DFT results

Within r²SCAN+rVV10, LaCm3O4Br4 (Amm2) is found to have a formation energy of -3.15 eV/atom.